Simulation summary

1. HfTaV2Ge2 (space group P4mm), Ti substituting for Hf, 1 in 4: DFT-r2SCAN substitution energy E$_{sub}$ 0.16 eV
2. ordered In$_{1.5}$Al$_{0.5}$Se$_{3}$ (space group Cm, no. 8), substitutional Sn impurity at the In site (4-fold site), substitution level 1/12: r²SCAN+rVV10 (remark: doubtful: it includes the strain energy of another functional's geometry) substitution energy E$_{sub}$ 0.68 eV
3. 211 MAX phase AlTi$_{2}$C, substitutional F impurity at the C site, substitution level 1/8: DFT-r2SCAN substitution energy E$_{sub}$ -1.19 eV
4. NiAs-type TiSe (space group P6$_{3}$/mmc, no. 194), substitutional Ag impurity at the Ti site, substitution level 1/18: mBEEF (remark: doubtful: it includes the strain energy of another functional's geometry) substitution energy E$_{sub}$ 2.13 eV